Calculated properties

r2SCAN+rVV10 run on PtRuSbTe3 (No. 4) finished: V/N = 22.8 Å^3/atom